DFT results

POI₃ [Pmn2₁, no. 31], [001] axis strained uniaxially by +0.5% by HSE06+D3 (remark: doubtful: the cell may not be fully relaxed) → shortest distance from I to its first shell of neighbours 2.412 Å, longest distance from I to its first shell of neighbours 2.911 Å